Task: estimate the r²SCAN result for Na3Ho2ErS6 (C2/m).
Answer: average partial charge on sodium by Bader partitioning 0.87 e, average partial charge on holmium by Bader partitioning 1.97 e, average partial charge on erbium by Bader partitioning 1.97 e and average partial charge on sulfur by Bader partitioning -1.42 e

Task: estimate the r2SCAN+rVV10 result for SrTa4S8 (P-1).
Answer: N(EF) 0.37 per eV per atom

Q: What does r2SCAN+rVV10 give for BaBi4O6Br2 (I4/mmm)?
A: The average partial charge on barium by Bader partitioning is 1.59 e, the average partial charge on bismuth by Bader partitioning is 1.80 e, the average partial charge on oxygen by Bader partitioning is -1.25 e and the average partial charge on bromine by Bader partitioning is -0.66 e.

Q: What does r²SCAN give for CsK(ClO4)2 (R-3m)?
A: The electron band mass is 0.58 m0.

Q: What does r2SCAN+rVV10 give for K2PuAl2Sb4 (C2/m)?
A: The average volume per atom is 31.6 Å³ per atom.

Task: estimate the r2SCAN+rVV10 result for InSn2Bi (Fm-3m).
Answer: distance between the nearest indium and tin atoms 3.30 Å and distance between the nearest tin and bismuth atoms 3.30 Å

Task: estimate the r2SCAN+rVV10 result for Sb4Se3S3 (P2_1/m).
Answer: electron DOS mass mde 1.0 m0, effective conduction band density of states (300 K) 2.6e+19 cm⁻³, energy separation to the next conduction band 0.11 eV, hole effective mass mh* 1.2 m0, hole DOS mass mdh 1.8 m0 and VB effective density of states at 300 K 6.2e+19 cm⁻³

Q: What does r²SCAN give for Cs2TlZn3F12 (R-3m)?
A: The rigidity modulus is 25.0 GPa, the Young's modulus (Y) is 64.3 GPa, the Poisson's ratio ν is 0.29, the mass per unit volume is 5.05 g/cm3, the B is 49.2 GPa and the universal anisotropy index (5G_V/GR + KV/KR − 6) is 0.17.

Task: estimate the r2SCAN shifted to the HSE06 gap result for FeTh2S5 (C2/c).
Answer: index of refraction for b-polarized light (589 nm) 2.78, n (λ = 589 nm, E at 34° to a) 2.82 and refractive index n for 589 nm light polarised at 41° to the c axis 2.89

Q: What does r2SCAN+rVV10 give for Rb3CeSc2Te6 (C2/m)?
A: The net magnetic moment μ is 0.08 μB per atom.

Q: What does HSE give for KBa2BiO5 (Immm)?
A: The theoretical E_gap is 2.95 eV.

Task: estimate the r²SCAN result for La2Pd2Ag (P4/mbm).
Answer: incompressibility 73 GPa

Task: estimate the r²SCAN result for La5AgAl4 (P4/mmm).
Answer: average partial charge on lanthanum by Bader partitioning 1.12 e, average partial charge on silver by Bader partitioning -1.11 e and average partial charge on aluminum by Bader partitioning -1.12 e

Task: estimate the r2SCAN+U+rVV10 result for YMnCl6 (C2).
Answer: average volume per atom 26.1 Å³ per atom

Task: estimate the r²SCAN result for Y3Ru2Ga4 (C2/m).
Answer: unscreened Drude plasma energy 2.59 eV, minimum unscreened ħω_p over polarizations 1.92 eV, lowest plasmon excitation energy 14.59 eV, plasmonic FOM (−Re ε/Im ε) at 633 nm 0.15, solar absorptance αs (opaque) 44 % and visible light transmittance of a 10 nm film 27 %

Q: What does r²SCAN give for Ca7Rh2Au2 (Imm2)?
A: The Rh-site Vzz is -3.45 ×10²¹ V/m² and the asymmetry parameter of the electric field gradient at Rh is 0.58.